Computed values

crystal & symmetry & system & method & remark & isotropic ²⁹Si hyperfine coupling a [MHz] & axial ²⁹Si hyperfine coupling b (A∥ = a + 2b) [MHz] \\
\hline
4H-SiC & P63mc & Ag on Si's site, 4H polytype, charge +1, spin 1, on the hexagonal site of Si, about C1 symmetry, nucleus: Si with 4 C at 1.86 to 1.89 Å, 1.86 Å from the atom with the most spin & PBEsol on HSE06 geometries & the isotropic part lacks core polarization & 7.14 & 0.02 \\
Si & - & complex of substitutional Pt and a Li interstitial, charge -1, spin 1, about Cs symmetry, nucleus: Si with 4 Si at 2.35 to 2.36 Å, 3.82 Å from the atom with the most spin, mean of 2 alike & HSE & the ground state is unsure; sensitive to the k-mesh; rough, as it's sensitive to the k-mesh; the isotropic part lacks core polarization & -15.2 & -1.66 \\